| Formula | Space group | Case | Method | Remark | Calculated width of the largest electronic gap close to E$_{F}$ [eV] | Calculated HOMO-LUMO gap [eV] | lab value |
|---|---|---|---|---|---|---|---|
| BiSb$_{2}$GaSe$_{6}$ | - | neutral Sb vacancy ($\mathrm{V_{Sb}}$) (5-fold site) in a sheet, supercell of 20 atoms | DFT (LDA) | - | 0.469 | 0.019 | - |
| AlB$_{2}$As$_{3}$ | No. 156 | - | PBE0 | - | 1.549 | 1.549 | - |
| Ga$_{4}$NPAs$_{2}$ | No. 115 | neutral N self-interstitial ($\mathrm{N_{i}}$), supercell of 32 atoms | GW (G₀W₀@r2SCAN) | - | 0.733 | 0.733 | - |
| SiC | No. 156 | substitutional S on the C site ($\mathrm{S_{C}}$) (site 2 of 5), 1 out of 20 | r2SCAN50 | doubtful: the cell, or its vacuum, may be too small for this result | 2.814 | 2.814 | undoped SiC (6H, P63mc): band gap 2.86 eV (300 K) |